tetragonal CsMnAs (P4/nmm, #129)
functional: r2SCAN+rVV10
calculated minimum direct energy gap: 1.02 eV

monoclinic La28Pd11As (Cm, #8), isolated As solute atom
functional: DFT-r2SCAN
impurity solution enthalpy: -3.34 eV
dopant solution energy at the solubility limit: 0.34 eV
dopant relaxation volume: 4.6 Å3
solute-vacancy binding energy: 0.11 eV

monoclinic ZnZrNb2O8 (C2/c, #15)
functional: r2SCAN+rVV10
calculated Eg: 3.7 eV

tetragonal Ca3Al2O6 (I4/mmm, #139), (100) face
functional: DFT-r2SCAN
surface energy per unit area: 1.1 J m⁻²